Simulation summary

MoSi2 (I4/mmm), freestanding 0.78-nm-thick (001)-oriented thin film, conduction along [110] at 300 K, slab of 6 atomic layers cleaved to leave Si 1.29 Å above the underlying Mo plane on each face, ordered array of 9.7 O adatoms per nm² on the upper face
functional: r²SCAN
remark: not checked against measurements; partly reconstructed from the ideal cut
conductance per unit width in the ballistic limit: 2.78 G₀/nm
Sharvin conductance per unit area: 0.275 ×10¹⁵ S/m²
ballistic conductance per unit area relative to bulk: 2.45
CRTA conductivity divided by the bulk value at identical τ: 1.42

RuAl (Pm-3m), freestanding 0.45-nm-thick (100)-oriented thin film, 3-atomic-layer slab, Al termination on both surfaces, 300 K, current ∥ [011]
functional: PBEsol + non-self-consistent spin-orbit coupling on rescaled r2SCAN geometries
remark: not checked against measurements; run without spin, though it may be magnetic
width-normalised ballistic conductance for a chemical potential shift of -0.2 eV: 2.27 G₀/nm
width-normalised ballistic conductance for a chemical potential shift of -0.1 eV: 2.69 G₀/nm
width-normalised ballistic conductance for a chemical potential shift of +0.1 eV: 4.56 G₀/nm
width-normalised ballistic conductance for a chemical potential shift of +0.2 eV: 4.70 G₀/nm

IrAl (Pm-3m), freestanding 1.06-nm-thick (110)-oriented thin film, 5 atomic layers thick, top surface covered by an ordered nitrogen overlayer at 7.9 atoms nm⁻², T = 300 K, current ∥ [1-10]
functional: PBEsol on rescaled r2SCAN geometries
remark: not checked against measurements
conductance per unit width in the ballistic limit: 5.85 G₀/nm
Sharvin conductance per unit area: 0.428 ×10¹⁵ S/m²
ballistic conductance per unit area relative to bulk: 1.34
CRTA conductivity divided by the bulk value at identical τ: 0.943
ballistic conductance normalized to the clean-film value in the same crystallographic direction: 0.782

Ir (Fm-3m), freestanding 1.11-nm-thick (111)-oriented thin film, 5 atomic layers thick, top surface covered by an ordered nitrogen overlayer at 7.8 atoms nm⁻², T = 300 K, current ∥ [1-21]
functional: PBEsol + non-self-consistent spin-orbit coupling on rescaled r2SCAN geometries
remark: not checked against measurements
width-normalised ballistic conductance for a chemical potential shift of -0.2 eV: 19.1 G₀/nm
width-normalised ballistic conductance for a chemical potential shift of -0.1 eV: 19.5 G₀/nm
width-normalised ballistic conductance for a chemical potential shift of +0.1 eV: 18.5 G₀/nm
width-normalised ballistic conductance for a chemical potential shift of +0.2 eV: 17.8 G₀/nm

Rh (Fm-3m), free-standing 1.21 nm thick (110) film, 9 atomic layers, 300 K, current along [1-10]
functional: RPBE on rescaled r2SCAN geometries
remark: not checked against measurements; functionals differ widely on its moments
conductance per unit width in the ballistic limit: 26.5 G₀/nm
Sharvin conductance per unit area: 1.68 ×10¹⁵ S/m²
ballistic conductance per unit area relative to bulk: 0.742
CRTA conductivity divided by the bulk value at identical τ: 0.561

Mo (Im-3m), freestanding 0.73-nm-thick (111)-oriented thin film, 8 atomic layers thick, top surface covered by an ordered chlorine overlayer at 5.8 atoms nm⁻², T = 300 K, current ∥ [1-21]
functional: r²SCAN
remark: not checked against measurements
width-normalised ballistic conductance for a chemical potential shift of -0.2 eV: 5.69 G₀/nm
width-normalised ballistic conductance for a chemical potential shift of -0.1 eV: 5.87 G₀/nm
width-normalised ballistic conductance for a chemical potential shift of +0.1 eV: 5.00 G₀/nm
width-normalised ballistic conductance for a chemical potential shift of +0.2 eV: 3.28 G₀/nm

Cu (Fm-3m), free-standing 1.07 nm thick (100) film, 6 atomic layers, with 7.8 H atoms/nm² adsorbed in an ordered layer on the top face, 300 K, current along [011]
functional: r²SCAN
remark: not checked against measurements
width-normalised ballistic conductance for a chemical potential shift of -0.2 eV: 9.25 G₀/nm
width-normalised ballistic conductance for a chemical potential shift of -0.1 eV: 9.70 G₀/nm
width-normalised ballistic conductance for a chemical potential shift of +0.1 eV: 11.2 G₀/nm
width-normalised ballistic conductance for a chemical potential shift of +0.2 eV: 10.9 G₀/nm

Pt (Fm-3m), freestanding 4.07-nm-thick (111)-oriented thin film, d = 18 ML, current parallel to [1-21], T = 300 K
functional: r2SCAN on rescaled PBEsol geometries
remark: not checked against measurements
width-normalised ballistic conductance for a chemical potential shift of -0.2 eV: 94.3 G₀/nm
width-normalised ballistic conductance for a chemical potential shift of -0.1 eV: 96.4 G₀/nm
width-normalised ballistic conductance for a chemical potential shift of +0.1 eV: 77.0 G₀/nm
width-normalised ballistic conductance for a chemical potential shift of +0.2 eV: 65.1 G₀/nm

MoP (P-6m2), freestanding 3.02-nm-thick (0001)-oriented thin film, 19-atomic-layer slab, Mo termination on both surfaces, 300 K, current ∥ [11-20]
functional: PBEsol on rescaled r2SCAN geometries
remark: not checked against measurements
width-normalised ballistic conductance for a chemical potential shift of -0.2 eV: 22.9 G₀/nm
width-normalised ballistic conductance for a chemical potential shift of -0.1 eV: 24.3 G₀/nm
width-normalised ballistic conductance for a chemical potential shift of +0.1 eV: 21.7 G₀/nm
width-normalised ballistic conductance for a chemical potential shift of +0.2 eV: 21.0 G₀/nm

CuAl2 (I4/mcm), freestanding 3.11-nm-thick (110)-oriented thin film, atomic layers: 29, termination: Al on both faces, as-cut spacing to next Al layer: 1.35 Å, temperature: 300 K, transport direction: [1-1-1]
functional: r²SCAN
remark: not checked against measurements
conductance per unit width in the ballistic limit: 31.6 G₀/nm
Sharvin conductance per unit area: 0.788 ×10¹⁵ S/m²
ballistic conductance per unit area relative to bulk: 0.825
CRTA conductivity divided by the bulk value at identical τ: 0.656

Mo3Al (Pm-3n), freestanding 0.46-nm-thick (111)-oriented thin film, 7-atomic-layer slab, Al termination on both surfaces, 300 K, current ∥ [1-21]
functional: PBEsol on rescaled r2SCAN geometries
remark: not checked against measurements
width-normalised ballistic conductance for a chemical potential shift of -0.2 eV: 1.14 G₀/nm
width-normalised ballistic conductance for a chemical potential shift of -0.1 eV: 2.02 G₀/nm
width-normalised ballistic conductance for a chemical potential shift of +0.1 eV: 2.40 G₀/nm
width-normalised ballistic conductance for a chemical potential shift of +0.2 eV: 2.50 G₀/nm

RhAl (Pm-3m), freestanding 1.05-nm-thick (110)-oriented thin film, d = 5 ML, current parallel to [1-10], T = 300 K
functional: RPBE on rescaled r2SCAN geometries
remark: not checked against measurements
width-normalised ballistic conductance for a chemical potential shift of -0.2 eV: 6.04 G₀/nm
width-normalised ballistic conductance for a chemical potential shift of -0.1 eV: 5.63 G₀/nm
width-normalised ballistic conductance for a chemical potential shift of +0.1 eV: 5.36 G₀/nm
width-normalised ballistic conductance for a chemical potential shift of +0.2 eV: 6.52 G₀/nm

Al3Sc (Pm-3m), freestanding 2.36-nm-thick (111)-oriented thin film, d = 10 ML, current parallel to [1-21], T = 300 K
functional: RPBE on rescaled r2SCAN geometries
remark: not checked against measurements
width-normalised ballistic conductance for a chemical potential shift of -0.2 eV: 12.8 G₀/nm
width-normalised ballistic conductance for a chemical potential shift of -0.1 eV: 11.8 G₀/nm
width-normalised ballistic conductance for a chemical potential shift of +0.1 eV: 10.7 G₀/nm
width-normalised ballistic conductance for a chemical potential shift of +0.2 eV: 10.3 G₀/nm

WSi2 (I4/mmm), free-standing 0.91 nm thick (110) film, 4 atomic layers, 300 K, current along [1-10]
functional: PBEsol + non-self-consistent spin-orbit coupling on rescaled r2SCAN geometries
remark: not checked against measurements
conductance per unit width in the ballistic limit: 6.36 G₀/nm
Sharvin conductance per unit area: 0.542 ×10¹⁵ S/m²
ballistic conductance per unit area relative to bulk: 4.11
CRTA conductivity divided by the bulk value at identical τ: 2.32

CoSi (P213), free-standing 1.1 nm thick (100) film, 20 atomic layers, both faces Co/Si-terminated and cut 0.87 Å above the next Co/Si layer, 300 K, current along the less conductive in-plane <100> axis
functional: PBEsol on rescaled r2SCAN geometries
remark: not checked against measurements; functionals differ widely on its moments
width-normalised ballistic conductance for a chemical potential shift of -0.2 eV: 4.27 G₀/nm
width-normalised ballistic conductance for a chemical potential shift of -0.1 eV: 2.94 G₀/nm
width-normalised ballistic conductance for a chemical potential shift of +0.1 eV: 4.79 G₀/nm
width-normalised ballistic conductance for a chemical potential shift of +0.2 eV: 3.53 G₀/nm

NiSi (Pnma), freestanding 0.67-nm-thick (010)-oriented thin film, d = 4 ML, current parallel to [100], T = 300 K
functional: PBEsol on rescaled r2SCAN geometries
remark: not checked against measurements
conductance per unit width in the ballistic limit: 5.92 G₀/nm
Sharvin conductance per unit area: 0.689 ×10¹⁵ S/m²
ballistic conductance per unit area relative to bulk: 1.05
CRTA conductivity divided by the bulk value at identical τ: 0.675

NiAl (Pm-3m), freestanding 0.74-nm-thick (111)-oriented thin film, thickness 9 atomic layers, two Al-terminated surfaces, plus an ordered top-side F adlayer, areal density 7.1 at./nm², T = 300 K, I ∥ [1-21]
functional: PBEsol on rescaled r2SCAN geometries
remark: not checked against measurements
conductance per unit width in the ballistic limit: 8.99 G₀/nm
Sharvin conductance per unit area: 0.937 ×10¹⁵ S/m²
ballistic conductance per unit area relative to bulk: 0.893
CRTA conductivity divided by the bulk value at identical τ: 0.814
ballistic conductance normalized to the clean-film value in the same crystallographic direction: 0.945